{"compound": "rhombohedral Al2CS", "space_group": "R3m", "method": "DFT (PBE)", "incompressibility [GPa]": 88}